DFT results

Crystal & Symmetry & Functional & Remark & ΔE$_{f}$ [eV atom⁻¹] \\
\hline
VAg & Pmma & optPBE-vdW & - & 0.41 \\
TiTaNi$_{2}$Al$_{4}$ & Pmm2, no. 25 & hybrid DFT (HSE06) & - & -0.32 \\
Y$_{2}$CS & P6$_{3}$/mmc, no. 194 & DFT (LDA) & - & -1.40 \\
Y3Ir2Zn & P4/mmm & DFT (LDA) & - & -0.69 \\
KLaTi$_{2}$O$_{6}$ & C2/m, no. 12 & DFT (LDA) & - & -3.27 \\
LiAgO$_{2}$ & C2/m, no. 12 & hybrid DFT (HSE06) & - & -0.66 \\
SrRuSi$_{3}$ & I4mm, no. 107 & LAK & - & -0.35 \\
Cu2SnSTeSe & P21 & DFT (LDA) & doubtful: it includes the strain energy of another functional's geometry & -0.15 \\
NbZr$_{2}$Zn$_{3}$ & P4/mmm, no. 123 & DFT-PBEsol & - & -0.17 \\
Ti3Ga & Pm-3n & DFT (LDA) & - & -0.38 \\
MgPt$_{2}$In & Cmcm, no. 63 & SevenNet-0 (machine-learned potential) & - & -0.66 \\
ZnCd$_{3}$Se$_{4}$ & P$\bar{4}$3m, no. 215 & PET-OMAD-S+D3(BJ) (machine-learned potential) & - & -0.50 \\
Cs$_{4}$AuBr$_{3}$ & Cmmm, no. 65 & DFT (r2SCAN) & - & -1.66 \\
BaSc2As2 & I4/mmm & DFT (LDA) & - & -1.19 \\
PbSn$_{4}$Se$_{5}$ & C2/m, no. 12 & DFT (r2SCAN) & - & -0.46 \\
Ir$_{4}$GeSi & P4mm, no. 99 & DFT (r2SCAN) & - & -0.07 \\